Calculated properties

According to r2SCAN+rVV10, the reaction Ge-O + CH3OH → Ge-OCH3 + H-O of one molecule with one Ge-O bond in amorphous-phase GeO2 (at one 1.76 Å bond picked as typical, with the attacked Ge bonded to 4 O, and the leaving O to 2 Ge at an angle of 116° to the bond, with the molecule beside it, before it reacts) (remark: a learned potential made the glass) has an interatomic distance from the attacked Ge center to the leaving-group O of 1.80 angstrom, a separation between the Ge under attack and the incoming molecule's O of 2.16 angstrom, an interatomic distance between the reacting molecule's O and the migrating H of 0.98 angstrom and a distance d(O–H) between the leaving and transferred atoms of 2.50 angstrom.